DFT results

r2SCAN-D4/SMD//B3LYP-D4 gives the aqueous cleavage of the Si-O bond of Si(OH)2-O in the ring Si(OH)2O(SiH2O)4 (a cluster model of SiO2) by HF2⁻ with NH4⁺ (explicit solvation by 3 extra waters, 1 molar etchant in preassociated form, associative channel) (remark: this method missed its lab check) a Δ‡G at 25 °C (greatest increase from the reactants or any preceding local minimum) of 37.9 kJ/mol and a log10 of the pseudo-first-order Eyring rate constant per bond in s⁻¹ at 25 °C and 1 mol/L preassociated etchant of 6.2.